Computed values

Within mBEEF, In5GaAs3Sb3 [Pmm2] (remark: doubtful) is found to have a k at 589 nm of 1.326.
Tl2GeClBr3 [Immm] was studied in HSE06 hybrid DFT (remark: doubtful), where its k at 589 nm equals 0.325 and its index of refraction at 193 nm equals 1.522.
Within HSE06 hybrid DFT, the potassium barium mercury antimonide KBaHgSb [F4̄3m] (remark: doubtful) is found to have a k at 589 nm of 1.503.
Within HSE06 hybrid DFT, ordered ZnSe₀.₁₂₅Te₀.₈₇₅ [Pmm2] (+1.2% shear strain between [100] and [001]) (remark: doubtful) is found to have a k at 589 nm of 0.017 and a k at 193 nm of 2.193.
Within HSE06 hybrid DFT, ordered Cd₀.₈Zn₀.₂S [I4̄m2] (-2.4% biaxial strain in the (001) plane) (remark: doubtful) is found to have a k at 589 nm of 0.002.
Within M08-HX, In4Al2Sb3As3 [P-4m2] (-1.2% biaxial strain in the (001) plane) (remark: doubtful) is found to have a k at 589 nm of 0.000.
Within DFT (PBEsol), CaReF6 [R-3] (-1.6% uniaxial strain along [0001]) is found to have a k at 589 nm of 0.000.
Within r2SCAN meta-GGA, the Mo-Ir compound MoIr [Pm3̄m] (remark: doubtful: two programs disagree under PBEsol) is found to have a k at 589 nm of 3.968 and a k at 193 nm of 2.596.